[r2SCAN meta-GGA] a-InGaZnO₄ (low density, 4.75 g/cc), In atom (bonded to 5 O; 3.98 Å from the defect) at an O vacancy holding two H (charge +2; as one H on metal and a hydroxyl; the missing O was bonded to 1 In, 1 Ga and 1 Zn; nearest metals Ga at 1.8 Å, In at 2.1 Å, Zn at 2.6 Å, Ga at 3.1 Å and Zn at 3.8 Å) (remark: such values missed their lab check, which had only other elements; a learned potential made the glass): quadrupole coupling constant C_Q of ¹¹⁵In = 425 MHz, η (EFG) = 0.26